orthorhombic W3Ta (space group Immm, #71) | rev-vdW-DF2 | DOS near EF (about ±0.2 eV) 0.375 states/eV per atom | mean Fermi speed 7.764 10⁵ m/s
cubic InAuTi (space group F-43m, #216) | DFT (LDA) (remark: without LO-TO splitting) | highest phonon wavenumber at q = 0 (without LO–TO splitting) 210 cm^-1
tetragonal ZnLi2Ba3 (space group P4/mmm, #123) | DFT-HSE06 | lowest zone-centre optic mode frequency (negative when imaginary) 33.89 cm^-1
tetragonal SnGa2Te (space group I-42d, #122) | DFT-HSE06 | calculated band gap 0.56 eV
BiInTe3 (space group P21/m) | DFT-HSE06 | calculated band gap 0.84 eV
paratellurite (tellurium dioxide) | DFT-r2SCAN | ε(0) 21.2; vs experiment: static permittivity = 23.44 (paratellurite, single crystal, 300 K)
tetragonal In4P2AsSb (space group I-4, #82) | DFT-PBEsol | C44 35.96 GPa | Hill-averaged Poisson ratio 0.294 | HV (empirical estimate) 4.078 GPa | polycrystalline longitudinal sound velocity 4.183 km s⁻¹ | speed of sound (shear waves, polycrystal) 2.260 km s⁻¹ | θD from elastic constants 246.8 K
AlNbO4 (space group Cmmm) | DFT-r2SCAN | calculated band gap 1.89 eV